Relaxed structures from a DFT study of one Se atom on free-standing monolayer h-BN with a single B vacancy whose 3 rim atoms are replaced by O

They can include metastable forms, forms that only their symmetry keeps from distorting, and reference structures, such as a clean host or a free molecule. Many lattices were held, and may come from another functional. Learned potentials proposed many of the starting structures, and made any amorphous part.

A sheet (35 B, 33 N, 3 O and 1 Se atoms), relaxed in r2SCAN+rVV10:
72
Lattice="14.9898 0 0 -7.4949 12.9816 0 0 0 14" pbc="T T F"
B 7.494 0.003 5.829
B 9.989 0.002 5.837
N 2.46 1.424 5.846
N 4.985 1.442 5.844
N 7.494 1.445 5.833
N 10.003 1.442 5.831
N 12.528 1.424 5.834
O -0.001 1.542 5.807
B -1.218 2.173 5.825
B 1.217 2.173 5.83
B 3.723 2.152 5.842
B 6.239 2.163 5.841
B 8.749 2.163 5.835
B 11.265 2.152 5.831
N -1.25 3.615 5.828
N 1.248 3.615 5.829
N 3.74 3.598 5.838
N 8.745 3.606 5.847
N 11.249 3.598 5.832
B -2.499 4.33 5.833
B -0.001 4.336 5.827
B 2.498 4.33 5.836
B 9.997 4.323 5.847
N -2.5 5.771 5.837
N -0.001 5.775 5.827
N 2.498 5.771 5.836
B -1.251 6.493 5.833
B 1.249 6.493 5.831
N -1.25 7.934 5.832
N 1.248 7.934 5.828
B -2.498 8.654 5.848
B -0.001 8.656 5.827
B 2.496 8.654 5.839
N -2.493 10.095 5.845
N -0.001 10.098 5.824
N 2.491 10.096 5.833
B -1.247 10.82 5.833
B 1.245 10.82 5.826
N -1.248 12.262 5.835
N 1.247 12.262 5.825
B 4.999 0.002 5.851
N 6.243 3.606 5.851
B 4.992 4.322 5.85
B 7.494 4.327 5.865
N 4.996 5.768 5.862
N 7.494 5.771 5.896
N 9.993 5.768 5.864
B -3.749 6.49 5.857
B 3.747 6.49 5.853
B 6.245 6.491 5.898
B 8.743 6.491 5.9
N -3.748 7.933 5.867
N 3.746 7.933 5.859
N 6.245 7.939 5.936
N 8.743 7.939 5.939
B -4.993 8.653 5.916
B 4.991 8.652 5.907
N -4.983 10.093 5.923
N 4.981 10.093 5.908
B -3.735 10.816 5.881
B 3.734 10.816 5.866
O 6.154 12.219 5.931
N -3.739 12.259 5.878
N 3.738 12.259 5.861
B -4.999 12.959 5.891
B 4.998 12.959 5.875
B 6.18 10.865 6.04
O -6.156 12.219 5.95
B 7.494 8.639 6.052
N 7.493 10.145 6.149
B -6.182 10.865 6.055
Se 7.489 10.178 8.193

A sheet (35 B, 33 N, 3 O and 1 Se atoms), relaxed in r2SCAN+rVV10:
72
Lattice="14.9898 0 0 -7.4949 12.9816 0 0 0 14" pbc="T T F"
B 4.994 0 5.847
N 2.454 1.418 5.811
N 4.982 1.441 5.836
O -0.009 1.541 5.801
B 3.718 2.148 5.828
B 1.213 2.169 5.826
B 6.236 2.163 5.844
N 3.737 3.596 5.838
N 6.241 3.605 5.841
B 4.99 4.322 5.843
B 7.492 4.327 5.847
N 7.494 5.771 5.849
O -6.166 12.206 5.782
N -3.745 12.257 5.842
B -5.011 12.95 5.814
B 7.493 0.003 5.869
B 9.988 0.004 5.914
N 7.493 1.445 5.859
N 10.003 1.444 5.901
N 12.526 1.43 5.932
B -1.218 2.179 5.885
B 8.746 2.165 5.871
B 11.261 2.158 5.903
N -1.251 3.617 5.891
N 1.246 3.612 5.859
N 8.744 3.606 5.856
N 11.247 3.601 5.878
B -2.5 4.332 5.889
B 0 4.337 5.879
B 2.496 4.328 5.856
B 9.994 4.325 5.864
N -2.499 5.773 5.885
N 0 5.776 5.885
N 2.498 5.771 5.869
N 4.996 5.769 5.855
N 9.992 5.77 5.86
B -3.749 6.492 5.873
B -1.25 6.494 5.888
B 1.251 6.494 5.882
B 3.747 6.49 5.868
B 6.246 6.494 5.862
B 8.742 6.495 5.855
N -3.746 7.933 5.872
N -1.248 7.936 5.886
N 1.251 7.936 5.89
N 3.748 7.933 5.884
N 6.25 7.943 5.886
N 8.741 7.942 5.859
B -4.994 8.653 5.868
B -2.497 8.655 5.877
B 0.001 8.657 5.889
B 2.499 8.655 5.899
B 4.996 8.65 5.903
B 7.498 8.676 5.884
N -4.989 10.092 5.863
N -2.493 10.096 5.867
N 0.002 10.099 5.886
N 2.499 10.099 5.918
N 7.5 10.136 5.91
B -6.219 10.84 5.861
B -3.741 10.815 5.856
B -1.247 10.82 5.871
B 1.249 10.821 5.899
N -1.249 12.262 5.862
N 1.248 12.263 5.888
N 4.994 10.095 5.954
B 3.743 10.817 5.959
N 3.743 12.261 5.963
B 12.461 0.005 6.08
B 6.235 10.79 6.068
O 6.174 12.22 6.225
Se 6.418 12.349 8.218

A sheet (35 B, 33 N, 3 O and 1 Se atoms), relaxed in r2SCAN+rVV10:
72
Lattice="14.9898 0 0 -7.4949 12.9816 0 0 0 14" pbc="T T F"
N 2.459 1.418 5.812
N 4.985 1.437 5.804
N 7.494 1.44 5.807
N 10.004 1.437 5.827
O 0.002 1.539 5.827
B 3.723 2.146 5.813
B 6.239 2.159 5.807
B 8.748 2.159 5.822
N 3.742 3.594 5.821
N 6.244 3.602 5.81
N 8.744 3.601 5.828
B 4.993 4.32 5.816
B 7.493 4.324 5.819
N 4.997 5.766 5.817
N 7.494 5.769 5.819
B 3.749 6.488 5.833
B 6.247 6.494 5.813
B 8.74 6.494 5.838
N 1.249 7.93 5.844
N 3.747 7.928 5.818
N 6.25 7.941 5.807
N 8.739 7.941 5.823
B 2.497 8.649 5.819
B 4.995 8.65 5.805
B -0.001 8.65 5.847
B 7.494 8.681 5.809
B 9.993 8.651 5.827
N -4.991 10.09 5.81
N -2.495 10.09 5.82
N -0.001 10.092 5.818
N 2.492 10.09 5.801
N 4.989 10.089 5.797
N 7.494 10.138 5.801
B -6.225 10.838 5.801
B -3.742 10.81 5.809
B -1.249 10.814 5.815
B 1.246 10.814 5.805
B 3.739 10.809 5.796
B 6.222 10.837 5.805
O -6.161 12.208 5.793
O 6.158 12.207 5.82
N -3.742 12.253 5.801
N -1.249 12.257 5.805
N 1.246 12.257 5.799
N 3.737 12.251 5.799
B -5.006 12.946 5.801
B 5.001 12.941 5.824
B -2.498 12.977 5.803
B -0.002 12.979 5.804
B 2.495 12.976 5.807
N 12.526 1.41 5.866
B 11.264 2.143 5.875
B 1.223 2.168 5.852
N 1.255 3.61 5.892
N 11.244 3.593 5.907
B 2.504 4.327 5.859
B 9.991 4.321 5.868
N -2.503 5.77 5.939
N 0.002 5.774 5.934
N 2.5 5.768 5.867
N 9.99 5.766 5.871
B -1.251 6.491 5.927
B 1.253 6.492 5.881
B 11.237 6.49 5.887
N -3.749 7.929 5.851
N -1.25 7.928 5.875
B -2.499 8.649 5.851
B -1.216 2.116 6
B 0.037 4.35 6.041
B 12.453 4.344 6.043
N -1.251 3.605 6.168
Se -1.219 3.537 8.207

A sheet (35 B, 33 N, 3 O and 1 Se atoms, net moment 2 μB), relaxed in r2SCAN+rVV10:
72
Lattice="14.9898 0 0 -7.4949 12.9816 0 0 0 14" pbc="T T F"
B 9.99 0 5.629
N 10.003 1.441 5.626
N 12.529 1.42 5.602
O -0.002 1.542 5.609
B 11.265 2.15 5.621
B -1.221 2.174 5.615
B 8.748 2.163 5.641
N -1.251 3.614 5.64
N 8.744 3.605 5.647
N 11.248 3.597 5.637
B -2.501 4.33 5.648
B 9.995 4.323 5.648
N 4.988 10.093 5.64
B 3.739 10.814 5.636
B 6.22 10.84 5.622
O 6.157 12.21 5.557
N 1.246 12.261 5.646
N 3.738 12.257 5.616
B 5.002 12.95 5.59
B 4.997 0.001 5.678
B 7.493 0.002 5.655
N 2.458 1.421 5.679
N 4.983 1.442 5.674
N 7.493 1.444 5.65
B 1.218 2.173 5.657
B 3.721 2.15 5.677
B 6.238 2.163 5.663
N 1.247 3.614 5.667
N 3.738 3.598 5.674
N 6.242 3.606 5.664
B -0.002 4.335 5.662
B 2.497 4.329 5.677
B 4.991 4.323 5.671
B 7.493 4.328 5.659
N -2.501 5.771 5.666
N -0.002 5.774 5.676
N 2.497 5.771 5.682
N 4.995 5.77 5.673
N 7.493 5.772 5.664
N 9.99 5.77 5.662
B -1.252 6.493 5.676
B 1.248 6.493 5.682
B 3.746 6.491 5.678
B 6.246 6.497 5.669
B 8.74 6.497 5.667
B 11.239 6.491 5.669
N -3.749 7.932 5.678
N -1.251 7.934 5.683
N 1.247 7.934 5.681
N 3.745 7.932 5.673
N 6.248 7.944 5.665
N 8.738 7.945 5.674
B -2.5 8.653 5.683
B -0.002 8.655 5.68
B 2.496 8.653 5.671
B 4.993 8.654 5.662
B 7.492 8.683 5.667
B 9.992 8.653 5.68
N -4.992 10.093 5.691
N -2.497 10.095 5.687
N -0.002 10.097 5.671
N 2.492 10.095 5.655
N 7.493 10.142 5.659
B -6.226 10.838 5.696
B -3.743 10.815 5.693
B -1.25 10.819 5.676
B 1.246 10.819 5.658
O -6.162 12.211 5.739
N -3.743 12.257 5.693
N -1.25 12.262 5.669
B -5.004 12.954 5.707
Se -7.445 12.958 8.443
